Computed values

Within r2SCAN+rVV10 shifted to the HSE06 gap, TlOsHCl6 (Cm) is found to have a calculated onset–gap separation (E_onset − E_gap) of 0.10 eV, an absorption threshold for vertical transitions at α = 10 μm⁻¹ of 2.59 eV, an α at 589 nm (direct transitions only) of 0.00 per μm and a maximum theoretical PV efficiency for a 0.5-micrometer-thick absorber (direct absorption only) of 20.9 %.
Within r2SCAN shifted to the HSE06 gap+SOC, orthorhombic Bi2 Cu1 In1 Se5 (Cmc2_1) is found to have a refractive index n along [100] at λ = 589 nm of 4.63, a refractive index n along [010] at λ = 589 nm of 4.64 and a refractive index n in the crystallographic c direction at λ = 589 nm of 3.90.
Within r2SCAN meta-GGA, monoclinic CoSb2 (P2_1/c) is found to have a bulk modulus K of 107 GPa.
monoclinic Cu1 Na3 Se4 Sn1 (P2_1/c) was studied in r2SCAN+rVV10 shifted to the HSE06 gap, where its long-wavelength refractive index equals 2.40, its high-frequency dielectric constant equals 5.78, its optical constant n at 589 nm equals 2.80, its long-wavelength birefringence equals 0.185, its birefringence Δn at 589 nm equals 0.374 and its absorption threshold for vertical transitions at α = 1 μm⁻¹ equals 1.83 eV.